DFT results

* Al2Y (space group Fd-3m, no. 227), stoichiometric crystal: r2SCAN + transition-state theory with r2SCAN vibrations (remark: this method missed its lab check on diffusion in compounds; a lower path may exist) -d ln D/d(1/kBT) at 300 °C, D being the net-transport (not tracer) diffusivity of Y 2.34 eV, log10 of the mass-transport (non-tracer) diffusion coefficient of Y in cm²/s at 100 °C -34.1, log10 of the mass-transport (non-tracer) diffusion coefficient of Y in cm²/s at 300 °C -23.1, log10 of the mass-transport (non-tracer) diffusion coefficient of Y in cm²/s at 400 °C -20.1, pre-exponential term D0 of Y diffusion (net transport, not tracer) 0.003 cm²/s, activation volume for net-transport (non-tracer) diffusion of Y 1.48 atomic volumes
* yttrium monosilicide (space group Cmcm, no. 63), 0.2 at.% excess Si: r2SCAN + transition-state theory with r2SCAN vibrations (remark: this method missed its lab check on diffusion in compounds; a lower path may exist) -d ln D/d(1/kBT) at 300 °C, D being the net-transport (not tracer) diffusivity of Y along a 2.00 eV, log10 D_Y (cm²/s) at 100 °C, ∥ a, net transport, not tracer -32.6, log10 D_Y (cm²/s) at 300 °C, ∥ a, net transport, not tracer -23.1, log10 D_Y (cm²/s) at 400 °C, ∥ a, net transport, not tracer -20.5, pre-exponential term D0 of Y diffusion along [100] (net transport, not tracer) 3e-06 cm²/s, ΔV* for Y diffusion ∥ a (net transport, not tracer) 1.14 atomic volumes
* Al3Y (space group P63/mmc, no. 194), 0.2 at.% excess Al: PBEsol + transition-state theory with r2SCAN vibrations (remark: the same calculation in r2SCAN missed its lab check on diffusion in compounds; a lower path may exist) diffusion activation energy Q of Y in the c direction at 300 °C (net atomic transport, not tracer) 3.47 eV, log₁₀(Dc / cm² s⁻¹) for net Y transport at 100 °C (non-tracer) -49.0, log₁₀(Dc / cm² s⁻¹) for net Y transport at 300 °C (non-tracer) -32.6, log₁₀(Dc / cm² s⁻¹) for net Y transport at 400 °C (non-tracer) -28.1